Calculated properties

| Crystal | Case | Functional | Remark | Enthalpy minus the summed enthalpies of the isolated reactants, all at 298 K [kJ/mol] |
|---|---|---|---|---|
| precursor complex for gas-phase protolysis, AlH(CH₃)₂ + CH₃C(O)OH → AlH(CH₃C(O)O)(CH₃) + CH₄ | singlet | ωB97M-V//ωB97X-D3(BJ) | not checked against measurements | -92.0 |